Calculated properties

half-Heusler TmNiSb, (1 0 0) facet, spin-unpolarized
functional: r²SCAN
E_vac − E_F: 3.38 eV